DFT results

Compound, Symmetry, Case, Functional, Remark, Result
CdInAlO4, R3m, "+2% uniaxial strain along [11-20], other dimensions held", SevenNet-0+D3(BJ) (machine-learned potential), -, "E(ε) − E(0) 2.977 meV/atom; uniaxial stress (+ tensile, − compressive) 3.759 GPa"
Bi1 Sb1, R3m, +1.5% uniaxial strain parallel to [0001], MACE-MPA-0 (machine-learned potential), doubtful: it relaxed to a cell whose proportions differ from the given one's by over 8%, "E(ε) − E(0) 0.403 meV/atom; uniaxial stress (+ tensile, − compressive) 0.246 GPa"
Al3 As2 Ga1 P2, Pm, "+2.4% [001] uniaxial strain, lateral dimensions fixed", PET-OMAD-S (machine-learned potential), -, "E(ε) − E(0) 5.077 meV/atom; uniaxial stress (+ tensile, − compressive) 3.102 GPa"
PbMg2SeTe2, Imm2, "+2% uniaxial strain along [010], other dimensions held", BLYP+D3, -, "E(ε) − E(0) 2.446 meV/atom; uniaxial stress (+ tensile, − compressive) 1.085 GPa"
Ge3 Ir1 Pd3 Pt2, Pm, (010) in-plane biaxial strain of -1.5%, PET-OMat-S (machine-learned potential), -, E(ε) − E(0) 3.647 meV/atom; mean in-plane stress (negative in compression) -2.591 GPa
Ni1 O4 W1, P2/c, "+1.5% [001] uniaxial strain, lateral dimensions fixed", PET-OMat-S (machine-learned potential), -, "E(ε) − E(0) 2.326 meV/atom; uniaxial stress (+ tensile, − compressive) 4.326 GPa"
Ge1 S1 Se3 Sn1, P3m1, +1% uniaxial strain parallel to [1-100], PBE+D3(BJ), -, "E(ε) − E(0) 0.689 meV/atom; uniaxial stress (+ tensile, − compressive) 0.997 GPa"
F4 Mg1 Zn1, Cmmm, +1.6% uniaxial strain parallel to [010], DFT (PBE), -, "E(ε) − E(0) 1.345 meV/atom; uniaxial stress (+ tensile, − compressive) 2.399 GPa"
Cr1 Mo1 S4, P-6m2, (0001) in-plane biaxial strain of +2.4%, PBE+D3(BJ), -, E(ε) − E(0) 15.40 meV/atom; mean in-plane stress (negative in compression) 5.953 GPa
Al1 Ga1 In2 Sb4, Pmm2, (001) in-plane biaxial strain of -1%, DFT (PBEsol), -, E(ε) − E(0) 1.493 meV/atom; mean in-plane stress (negative in compression) -0.730 GPa
Sn2Ge5Si, Pm, "+4.5% uniaxial strain along [100], other dimensions held", DFT (PBE), -, "E(ε) − E(0) 15.78 meV/atom; uniaxial stress (+ tensile, − compressive) 4.052 GPa"
Hf4 Pt1 Si3, Pm, (001) in-plane biaxial strain of +1.5%, PET-OMat-S (machine-learned potential), -, E(ε) − E(0) 6.030 meV/atom; mean in-plane stress (negative in compression) 3.496 GPa
Ca2 O4 Sn1, Pbam, -0.5% uniaxial strain parallel to [001], PBE+D3, -, "E(ε) − E(0) 0.212 meV/atom; uniaxial stress (+ tensile, − compressive) -1.025 GPa"
F5 Li1 Na4, I4/mmm, (001) in-plane biaxial strain of -2%, r2SCAN meta-GGA, -, E(ε) − E(0) 4.150 meV/atom; mean in-plane stress (negative in compression) -3.067 GPa
Ge1 Mg2 O6 Ti1, R3, (0001) in-plane biaxial strain of +2.4%, rigid-ion Morse (force field), -, E(ε) − E(0) 15.31 meV/atom; mean in-plane stress (negative in compression) 9.654 GPa
InBSb2, P-4m2, +3% uniaxial strain along [001], PET-OMat-S (machine-learned potential), -, "E(ε) − E(0) 2.788 meV/atom; uniaxial stress (+ tensile, − compressive) 1.234 GPa"
Mg1 O6 Re1 Sr2, Fm-3m, "+6.75% shear, axes [001] and [110]", PET-OMat-S (machine-learned potential), -, E(ε) − E(0) 8.179 meV/atom; stress in shear 4.710 GPa
Ge3 Si7, Cm, -2.4% uniaxial strain parallel to [010], Tersoff (force field), -, "E(ε) − E(0) 5.272 meV/atom; uniaxial stress (+ tensile, − compressive) -3.324 GPa"
Ge3 Si1, C2/m, "+1.6% equibiaxial strain in (100), other strain components zero", GFN1-xTB (tight binding), -, E(ε) − E(0) 6.250 meV/atom; mean in-plane stress (negative in compression) 2.522 GPa
Ba1 O18 W6, P6mm, (0001) in-plane biaxial strain of +1.5%, DFT (PBEsol), doubtful, E(ε) − E(0) 8.339 meV/atom
Hg2 Se3 Te3 Zn4, P3m1, "+2.25% shear, axes [11-20] and [0001]", DFT (PBEsol), -, E(ε) − E(0) 0.720 meV/atom; stress in shear 0.378 GPa
Ge1 Li2 O6 Te1, R3, (0001) in-plane biaxial strain of +2%, PET-OMat-S (machine-learned potential), -, E(ε) − E(0) 6.343 meV/atom; mean in-plane stress (negative in compression) 5.056 GPa
In6AsSb5, P3m1, "+3% biaxial strain in the (0001) plane, other dimensions held", PBEsol+D3(BJ), -, E(ε) − E(0) 19.99 meV/atom; mean in-plane stress (negative in compression) 2.991 GPa
Bi1 Cl6 Li1, R-3, "+2% [0001] uniaxial strain, lateral dimensions fixed", DFT (PBEsol), -, "E(ε) − E(0) 0.299 meV/atom; uniaxial stress (+ tensile, − compressive) 0.687 GPa"